Y2Rh2Au (P4/mbm), (100) surface, 10.7 Å film | DFT-r2SCAN | work function φ: 3.16 eV
cubic GaAu2Zr (1 1 0) surface (Fm-3m, No. 225), 7.0 Å film | DFT-r2SCAN | work function φ: 4.41 eV